Computed values

## PtGeS (Pmn21)
r2SCAN meta-GGA results
volume per atom: 17.7 A^3/atom

## Na2Co2S2Cl (I4/mmm)
r2SCAN+rVV10 results
volume per atom: 17.9 A^3/atom

## delafossite LuAgO2
r2SCAN meta-GGA results
volume per atom: 15.7 A^3/atom

## Cs5Cd2F9 (I4/mmm)
r2SCAN meta-GGA results
volume per atom: 22.0 A^3/atom

## VCrB3 (Cmcm), nonmagnetic calculation
r2SCAN meta-GGA results
volume per atom: 7.9 A^3/atom

## NaTaSe2 (P63/mmc)
r2SCAN+rVV10 results
volume per atom: 19.9 A^3/atom

## Cs2CoO3 (Cmce)
r2SCAN+U results
volume per atom: 21.7 A^3/atom

## Li3Mg3As2P (P3m1)
r2SCAN meta-GGA results
volume per atom: 19.0 A^3/atom